Computed values

| Formula | Symmetry | Theory | Remark | Surface energy γ [J/m²] |
|---|---|---|---|---|
| (201)-oriented W$_3$TeSe$_5$ surface | Cm | r2SCAN+rVV10 | may be polar | 1.0 |
| (221)-oriented TaZn$_2$Al surface | P4/mmm | r2SCAN | - | 2.1 |